{"formula": "Al4GaSb5", "sg": "Imm2", "xc": "r²SCAN", "net magnetization [μB/atom]": 0.00}
{"formula": "sillimanite (Al2O5Si)", "case": "(010) slab", "xc": "r2SCAN+rVV10", "ionization potential (IP) [eV]": 8.26}
{"formula": "AlGeO3", "sg": "P-31m", "case": "gap: G0W0", "xc": "G0W0@r2SCAN", "minimum vertical gap from one-shot GW before the excitonic correction [eV]": 6.24}
{"formula": "Mg3O6W", "sg": "R-3", "xc": "r2SCAN+rVV10", "net magnetization [μB/atom]": 0.00}
{"formula": "Si2Te", "sg": "Pmmn", "xc": "vdW-DF-cx", "net magnetization [μB/atom]": 0.00}
{"formula": "La2O5Si", "sg": "P21/c", "xc": "HSE06", "mean atomic volume [Å³ per atom]": 14.7}
{"formula": "MnO6TeZn", "sg": "P42nm", "xc": "r2SCAN+U", "crystal density [g/cm³]": 6.09, "energy above the convex hull of competing phases [meV/atom]": 10}
{"formula": "B3Zr2", "sg": "Cmcm", "xc": "r²SCAN", "crystal density [g/cm³]": 6.17, "energy above the convex hull of competing phases [meV/atom]": 28, "cohesive energy [eV/atom]": 6.92, "DOS at EF [per eV per atom]": 0.34}
{"formula": "BiTaO4", "sg": "I41/amd", "xc": "r2SCAN+rVV10", "net magnetization [μB/atom]": 0.00}
{"formula": "Ag2In", "sg": "C2/c", "xc": "phonons alone in r2SCAN, at 300 K", "electron MFP at 300 K (r²SCAN, incl. SOC correction if any) [nm]": 15.4, "ρph(300 K) from r2SCAN with any SOC correction [μΩ cm]": 7.21}
{"formula": "Ge3Hf5", "sg": "P63/mcm", "xc": "r²SCAN", "crystal density [g/cm³]": 12.20, "energy above the convex hull of competing phases [meV/atom]": 7, "cohesive energy [eV/atom]": 6.22, "DOS at EF [per eV per atom]": 0.37}
{"formula": "Al8Si", "sg": "I4/mmm", "xc": "r²SCAN", "net magnetization [μB/atom]": 0.00}